Computed values

monoclinic HfO2 (P21/c), La on Hf's site next to Ta on Hf's site, charge +1, spin 1/2, about C1 symmetry, nucleus: Hf with 7 O at 2.02 to 2.23 Å, 3.12 Å from the atom with the most spin | r2SCAN on HSE06 geometries | net spin on the atom (in its Voronoi cell): -0.004 electrons
diamond cubic Si (Fd-3m), Zn on Si's site next to interstitial Cr, charge -1, spin 5/2, about C3v symmetry, nucleus: Si with 4 Si at 2.32 to 2.36 Å, 4.83 Å from the atom with the most spin, mean of 3 alike | DD-PBE0 on HSE06 geometries | net spin on the atom (in its Voronoi cell): 0.025 electrons
hafnium silicate (HfSiO4) (#141), tin replacing hafnium (Sn_Hf), charge -1, spin 1/2, about D2d symmetry, nucleus: Hf with 8 O at 2.08 to 2.27 Å, 6.59 Å from the atom with the most spin, mean of 4 alike | HSE06 (remark: this charge is never the stable one) | net spin on the atom (in its Voronoi cell): 0.001 electrons | net d spin on the atom (in its PAW sphere): 0.001 electrons
MgO (Fm-3m), Os on Mg's site, charge +1, spin 1/2, about D4h symmetry, nucleus: Os with 6 O at 2.07 to 2.14 Å, part of the defect and with the most spin | PBEsol on HSE06 geometries | net spin on the atom (in its Voronoi cell): 0.720 electrons
3C-silicon carbide, aluminum-carbon pair (Al_Si–C_Si), 3C polytype, charge 0, spin 1/2, about Cs symmetry, nucleus: Si with 4 C at 1.86 to 1.94 Å, 1.94 Å from the atom with the most spin, mean of 2 alike | PBEsol on HSE06 geometries | net spin on the atom (in its Voronoi cell): 0.008 electrons
gallium arsenide (GaAs), tin-vacancy pair (Sn_Ga–V_As), charge +1, spin 1/2, about Cs symmetry, nucleus: Ga with 4 As at 2.45 to 2.47 Å, 4.15 Å from the atom with the most spin | DD-PBE0 on HSE06 geometries (remark: this charge is never the stable one) | net spin on the atom (in its Voronoi cell): 0.026 electrons
alpha-alumina, lanthanum-oxygen pair (La_Al–O_i), charge +1, spin 1/2, about C1 symmetry, nucleus: La with 11 O at 2.12 to 3.04 Å, part of the defect, 2.56 Å from the atom with the most spin | DD-PBE0 on HSE06 geometries | net spin on the atom (in its Voronoi cell): -0.004 electrons
rutile SnO2 (P42/mnm), Ga on Sn's site next to Ta on Sn's site, charge +1, spin 1/2, about Cs symmetry, nucleus: Sn with 6 O at 2.00 to 2.19 Å, 2.19 Å from the atom with the most spin | HSE06 | net spin on the atom (in its Voronoi cell): -0.006 electrons | net s spin on the atom (in its PAW sphere): -0.003 electrons | net p spin on the atom (in its PAW sphere): -0.006 electrons | net d spin on the atom (in its PAW sphere): -0.003 electrons | net f spin on the atom (in its PAW sphere): 0.001 electrons
A-lanthanum oxide, zirconium-vacancy pair (Zr_La–V_O), charge 0, spin 1/2, on the O site with 4 La at a mean 2.39 Å, about Cs symmetry, nucleus: La with 6 O at 2.34 to 2.78 Å, 3.76 Å from the atom with the most spin | PBEsol on HSE06 geometries (remark: this charge is never the stable one) | net spin on the atom (in its Voronoi cell): 0.066 electrons
indium phosphide (InP), oxygen-silicon pair (O_P–Si_In), charge +1, spin 1/2, about Cs symmetry, nucleus: In with 3 P at 2.54 to 2.56 Å, with the most spin, mean of 2 alike | HSE06 (remark: this charge is never the stable one) | net spin on the atom (in its Voronoi cell): 0.217 electrons | net s spin on the atom (in its PAW sphere): 0.040 electrons | net p spin on the atom (in its PAW sphere): 0.118 electrons | net d spin on the atom (in its PAW sphere): 0.003 electrons